{"compound": "wurtzite GaN", "space_group": "P63mc", "system": "Li on Ga's site next to Mg on Ga's site, charge -1, C1 but nearly Cs symmetry, local vibrational mode: the 4th highest of 5, in a phonon gap", "method": "r2SCAN meta-GGA", "remark": "its lab check passed, but had no case like this; a nearby empty level may soften the modes too much", "Δω_harm (⁷Li → ⁶Li at the defect) [cm-1]": 10.5}
{"compound": "the reaction Ti(CH3CH(CH3)O)2* → Ti(CH3CH(CH2)O)(CH3CH(CH3)O)* + H* on Si/Ti-terminated C54-TiSi2(131) (axes a < b < c)", "method": "RPBE//rev-vdW-DF2", "remark": "the barrier may be too low, as DFT didn't follow the whole path", "E_a from the adsorbed reactant [eV]": 0.93}
{"compound": "amorphous GeSe network", "system": "reaction Ge-Ge + H2O → Ge-OH + H-Ge of one molecule with one Ge-Ge bond, for a typical Ge–Ge bond of 2.56 Å, with 1 Se and 2 Ge neighbors on the attacked atom and 1 Se and 3 Ge on the leaving atom, whose other bonds make angles of 98°, 128° and 132° with this bond", "method": "PBE0-D3(BJ) on r2SCAN+rVV10 geometries", "remark": "a learned potential made the glass; the attacked bond doesn't fully break", "calculated supercell bandgap at the Γ point in the transition state [eV]": 1.77, "calculated zone-centre energy gap of the cell at the product geometry [eV]": 1.80}
{"compound": "ferroelectric Pca2_1 Hf0.5Zr0.5O2(001) film sandwiched between Ta-terminated TaN(111) electrodes under short-circuit conditions", "system": "8 cation planes thick, ordered alloy, rock-salt TaN strained to fit the film, abrupt single-domain model, polarization counted from cubic fluorite, with 1/2 O added for each outermost cation at its top interface, at the top electrode", "method": "PBEsol with a finer k-mesh on r2SCAN+rVV10 geometries", "remark": "the same calculation in r2SCAN+rVV10 missed its lab check; an electrode reconstructed; includes any change in the interface's bonding", "change in electron barrier height on polarisation reversal (pointing away from the electrode minus towards it) [eV]": -0.39}